Simulation summary

LAK gives L12 Ni3Fe (Pm-3m) (remark: doubtful) a Fermi velocity averaged over the Fermi surface of 4.037 10⁵ m/s.
DFT (r2SCAN) gives LiCdAuSn (F-43m) (remark: doubtful) a Fermi velocity averaged over the Fermi surface of 10.82 10⁵ m/s.
DFT (r2SCAN) gives Fe3Ag (No. 221) (remark: doubtful) a Fermi velocity averaged over the Fermi surface of 2.883 10⁵ m/s.
LAK predicts that HfN (P63/mmc) (remark: doubtful) has a Fermi velocity averaged over the Fermi surface of 5.474 10⁵ m/s.
DFT-PBEsol predicts that InAlP2 (No. 187) has a Fermi velocity averaged over the Fermi surface of 3.720 10⁵ m/s, a modulus of rigidity (Hill average) of 16.13 GPa, an E_Hill of 45.10 GPa, a Hill-averaged Poisson ratio of 0.398, an isotropic aggregate VP of 4.989 km s⁻¹ and a vt (polycrystal) of 2.053 km s⁻¹.
DFT (r2SCAN) predicts that Au3Cu (Pm-3m) has a Fermi velocity averaged over the Fermi surface of 8.969 10⁵ m/s.
DFT-PBE predicts that Pd3Sn (No. 187) ((0001) in-plane biaxial strain of +2.4%, no out-of-plane cell relaxation) has a Fermi velocity averaged over the Fermi surface of 3.306 10⁵ m/s, a strain energy Es of 11.86 meV atom⁻¹ and a direction-averaged in-plane stress σip (positive for tension) of 4.164 GPa.
DFT-PBE predicts that CuZr (Pm-3m) (+1% biaxial strain in the (111) plane) has a Fermi velocity averaged over the Fermi surface of 2.924 10⁵ m/s.
DFT (LDA) gives CsCl-type TiRu (remark: doubtful) a Fermi velocity averaged over the Fermi surface of 6.829 10⁵ m/s.
DFT (LDA) predicts that LiZnAuSn (F-43m) (remark: doubtful) has a Fermi velocity averaged over the Fermi surface of 10.76 10⁵ m/s.
DFT-PBEsol predicts that ZrMoN2 (No. 164) (remark: doubtful) has a Fermi velocity averaged over the Fermi surface of 3.338 10⁵ m/s.
DFT-PBE gives PbSiCSn (Pmm2) (on the lattice of GeSiCSn) (remark: doubtful) a Fermi velocity averaged over the Fermi surface of 8.261 10⁵ m/s.
DFT (r2SCAN) predicts that AuIn (Pm-3m) (remark: doubtful) has a Fermi velocity averaged over the Fermi surface of 10.70 10⁵ m/s.
DFT-PBE gives Ag (Fm-3m) a Fermi velocity averaged over the Fermi surface of 13.90 10⁵ m/s.
BLYP gives Co3Fe (Pm-3m) (remark: doubtful) a Fermi velocity averaged over the Fermi surface of 3.147 10⁵ m/s.
WC predicts that AgSbTeSe (No. 160) has a Fermi velocity averaged over the Fermi surface of 5.147 10⁵ m/s.